DFT results

formula  space group  case  theory  remark  result
Cu  No. 225  randomly located hydrogen interstitial defects (H_i), N_defects/N_sites = 12.0/100  DFT (PBEsol)  -  typical H–H nearest-neighbor distance 2.58 Å; typical nearest-neighbor distance from H to Cu 1.81 Å; typical Cu–Cu nearest-neighbor distance 2.50 Å
RhAl  No. 221  randomly located hydrogen interstitial defects (H_i), N_defects/N_sites = 2.8/100  DFT (PBEsol)  -  typical H–H nearest-neighbor distance 4.51 Å; typical nearest-neighbor distance from H to Al 2.13 Å; typical nearest-neighbor distance from H to Rh 1.65 Å; typical Al–Al nearest-neighbor distance 2.95 Å; typical nearest-neighbor distance from Al to Rh 2.56 Å; typical Rh–Rh nearest-neighbor distance 2.96 Å
IrAl  No. 221  randomly located hydrogen interstitial defects (H_i), N_defects/N_sites = 11.8/100  DFT (PBEsol)  a cell changed shape, which a film might not allow; not fully relaxed  typical H–H nearest-neighbor distance 2.73 Å; typical nearest-neighbor distance from H to Al 2.02 Å; typical nearest-neighbor distance from H to Ir 1.71 Å; typical Al–Al nearest-neighbor distance 2.89 Å; typical nearest-neighbor distance from Al to Ir 2.55 Å; typical Ir–Ir nearest-neighbor distance 2.91 Å
WC  No. 187  random substitution of carbon by hydrogen, concentration 12% on the carbon sublattice, 5.9 per 100 sites overall  DFT (PBEsol)  -  typical H–H nearest-neighbor distance 2.99 Å; typical nearest-neighbor distance from H to C 2.65 Å; typical nearest-neighbor distance from H to W 2.03 Å; typical C–C nearest-neighbor distance 2.83 Å; typical nearest-neighbor distance from C to W 2.17 Å; typical W–W nearest-neighbor distance 2.82 Å
Ta2N  No. 164  random substitution of nitrogen by hydrogen, concentration 9% on the nitrogen sublattice, 3.0 per 100 sites overall  DFT (PBEsol)  -  typical H–H nearest-neighbor distance 4.65 Å; typical nearest-neighbor distance from H to N 3.04 Å; typical nearest-neighbor distance from H to Ta 2.13 Å; typical N–N nearest-neighbor distance 3.05 Å; typical nearest-neighbor distance from N to Ta 2.15 Å; typical Ta–Ta nearest-neighbor distance 2.95 Å
W2N  No. 141  random substitution of nitrogen by hydrogen, concentration 9% on the nitrogen sublattice, 3.1 per 100 sites overall  DFT (PBEsol)  -  typical H–H nearest-neighbor distance 4.78 Å; typical nearest-neighbor distance from H to N 2.92 Å; typical nearest-neighbor distance from H to W 1.98 Å; typical N–N nearest-neighbor distance 2.84 Å; typical nearest-neighbor distance from N to W 2.10 Å; typical W–W nearest-neighbor distance 2.73 Å
TaN  No. 225  random substitution of nitrogen by hydrogen, concentration 12% on the nitrogen sublattice, 5.8 per 100 sites overall  DFT (PBEsol)  the perfect host distorts too  typical H–H nearest-neighbor distance 3.02 Å; typical nearest-neighbor distance from H to N 3.04 Å; typical nearest-neighbor distance from H to Ta 2.04 Å; typical N–N nearest-neighbor distance 2.91 Å; typical nearest-neighbor distance from N to Ta 2.17 Å; typical Ta–Ta nearest-neighbor distance 2.88 Å